DFT results

| crystal | space group | system | theory | remark | result |
|---|---|---|---|---|---|
| tetragonal Co5 Ga2 Mn1(100) | I4/mmm | 4.0 Å thin film | r2SCAN | - | magnetization M 1.55 Bohr magnetons per atom |
| monoclinic Bi1 Sc6 Se3 | P21/m | - | r2SCAN | - | mean atomic volume 22.7 Å³ per atom |
| tetragonal B1 La1 Pt3 | P4mm | Au-on-Pt substitution (9-fold site), 16.7% Au-doped | WC | - | DOS within ~0.4 eV of EF 0.408 states/eV per atom |
| Ti3CrCuTe8 | R3m | - | PBEsol | - | mean atomic volume 25.2 Å³ per atom |
| orthorhombic Bi3 Hf4 Ni4 Sb1 | Fmm2 | - | PET-OMat-S (machine-learned potential) | doubtful: it includes the strain energy of another functional's geometry | ΔE_mix vs. Pmma HfNiBi and Pmma HfNiSb -1.603 meV per atom |
| monoclinic Br6 Cu1 Pd1 | C2/m | free-standing 2D crystal, 2L | HSE06+D3(BJ) | - | maximum site-projected spin moment 0.570 Bohr magnetons |
| tetragonal Al1 Au3 Y2 Zn4 | P-4m2 | - | r2SCAN | - | DOS within ~0.4 eV of EF 0.447 states/eV per atom |
| tetragonal Al4 Cr1 | I4/m | - | HISS | - | magnetization M 0.14 Bohr magnetons per atom |